Computed values

Q: What does DFT-r2SCAN give for VCrSi4 (P2, monoclinic)?
A: The E_f is -0.34 eV/atom.

In the lab, NbN (hexagonal) shows a formation enthalpy of -56.8 kcal/mol.
Q: What does DFT-r2SCAN give for WC-type NbN (P-6m2, hexagonal)?
A: The E_f is -1.33 eV/atom.

Q: What does DFT-r2SCAN give for calcite-type AlBO3 (R-3c, rhombohedral)?
A: The E_f is -2.96 eV/atom.

Q: What does DFT-r2SCAN give for TiMo7 (P4/mmm, tetragonal)?
A: The E_f is -0.09 eV/atom.

Task: estimate the DFT-r2SCAN result for Zr2Ga3 (Fdd2).
Answer: E_f -0.69 eV/atom

Task: estimate the DFT-r2SCAN result for monoclinic ScOF (P21/c, monoclinic).
Answer: E_f -4.08 eV/atom

Q: What does DFT-r2SCAN give for La2ZnO4 (Pnma, orthorhombic)?
A: The E_f is -3.06 eV/atom.

Q: What does DFT-r2SCAN give for Li2SrZn4 (I4/mmm, tetragonal)?
A: The E_f is -0.19 eV/atom.

Q: What does r2SCAN+rVV10 give for La2SnSe (I41/amd, tetragonal)?
A: The E_f is -1.61 eV/atom.

Q: What does DFT-r2SCAN give for ordered BeGeAs0.5P1.5 (C2, monoclinic)?
A: The E_f is -0.31 eV/atom.

Task: estimate the DFT-r2SCAN result for V12CoAl3 (Pmmm).
Answer: E_f -0.17 eV/atom

Task: estimate the r2SCAN+rVV10 result for LiSi2N3 (Cmc21, orthorhombic).
Answer: E_f -1.37 eV/atom

Q: What does DFT-r2SCAN give for Ti7Al (P-6m2, hexagonal)?
A: The E_f is -0.11 eV/atom.

Q: What does DFT-r2SCAN give for CuScS2 (P3m1, trigonal)?
A: The E_f is -1.49 eV/atom.

Task: estimate the DFT-r2SCAN result for Heusler Pd2HfAl.
Answer: E_f -0.83 eV/atom

Task: estimate the DFT-r2SCAN result for MnNi7As2 (I4/mmm, tetragonal).
Answer: E_f -0.18 eV/atom

Task: estimate the DFT-r2SCAN result for MgIn2GeN4 (I-42m).
Answer: E_f -0.38 eV/atom

Q: What does DFT-r2SCAN give for Ti2GeC MAX phase (P63/mmc, hexagonal)?
A: The E_f is -0.89 eV/atom.

Task: estimate the DFT-r2SCAN result for BaSrPb6 (R3m).
Answer: E_f -0.47 eV/atom

Task: estimate the DFT-r2SCAN result for wolframite InTaO4 (P2/c, monoclinic).
Answer: E_f -2.63 eV/atom

Q: What does DFT-r2SCAN give for Mg3Sn2O7 (Cmc21, orthorhombic)?
A: The E_f is -2.36 eV/atom.

Task: estimate the r2SCAN+rVV10 result for Al2BiSb (I-42d, tetragonal).
Answer: E_f -0.10 eV/atom

Q: What does DFT-r2SCAN give for Sc3AlO6 (R3, rhombohedral)?
A: The E_f is -3.65 eV/atom.

Q: What does DFT-r2SCAN give for ZrSi2-type HfSi2?
A: The E_f is -0.56 eV/atom.

Q: What does DFT-r2SCAN give for Ti2NbB4 (Imm2, orthorhombic)?
A: The E_f is -0.98 eV/atom.

Task: estimate the DFT-r2SCAN result for La2Ni2Si (Immm).
Answer: E_f -0.53 eV/atom

As measured, Cu3Al (phase not stated) has a formation enthalpy of -16.8 kcal/mol (298 K).
Task: estimate the DFT-r2SCAN result for L12 Cu3Al (Pm-3m, cubic).
Answer: E_f -0.19 eV/atom

Task: estimate the DFT-r2SCAN result for CrIrO4 (Cmmm, orthorhombic).
Answer: E_f -1.58 eV/atom

Task: estimate the DFT-r2SCAN result for FeIr (Pm-3m, cubic).
Answer: E_f -0.20 eV/atom

Q: What does DFT-r2SCAN give for Y3AlO6 (Cmc21, orthorhombic)?
A: The E_f is -3.74 eV/atom.

Q: What does DFT-r2SCAN give for perovskite Ti3AlC?
A: The E_f is -0.67 eV/atom.

Q: What does r2SCAN+rVV10 give for Sr3Al2As4 (C2/c, monoclinic)?
A: The E_f is -1.17 eV/atom.